First-principles data

orthorhombic Ba2Y2Te3SeH2 (Fmmm, no. 69)
functional: HSE06 hybrid DFT
formation energy: -1.5 eV per atom